amorphous SiO2 on amorphous InGaZnO4, O atom (bonded to 3 Si at 1.74 to 1.77 Å; 4.5 Å from the defect's centre; 5.7 Å into the amorphous SiO2 from the interface) at an O vacancy (charge +2; 3.2 Å into the amorphous SiO2 from the interface) in a stack by PBEsol ΔSCF on HSE06 geometries (remark: atoms' shifts narrowly missed their lab check; one small model of the interface; includes a wider rearrangement of the stack; atoms move off their sites) -> final-state (screening) part of the O 1s shift (relative to the same atom without the defect) -0.29 eV
hydroxyl-covered wurtzite-type ZnO(0001) bearing 5.6 bridge-bonded OH groups per square nanometer, surface O atom (bonded to H and Zn; accepting an H bond from O; 0.7 Å above the adsorbate-free surface's top heavy atom) beside reacted H2O2 (split into HO2 (on Zn) and H (on O)), coverage 0.92 per nm² by r²SCAN ΔSCF on r²SCAN+rVV10 geometries (remark: the slab has an unscreened polarization field; other products may be lower) -> final-state (screening) part of the O 1s shift (relative to the substrate's own line) 1.43 eV
amorphous Al2O3/amorphous InGaZnO4 heterostructure, O atom (bonded to 1 Al at 1.79 Å, 1 Ga at 1.80 Å and 1 In at 2.23 Å; 2.4 Å from the defect's centre; 0.4 Å into the amorphous InGaZnO4 from the interface) at an O vacancy (charge +2; 0.2 Å into the amorphous InGaZnO4 from the interface) in a stack by PBEsol ΔSCF on HSE06 geometries (remark: atoms' shifts narrowly missed their lab check; one small model of the interface; includes a wider rearrangement of the stack) -> final-state (screening) part of the O 1s shift (relative to the mean line inside the amorphous InGaZnO4 without the defect) 0.68 eV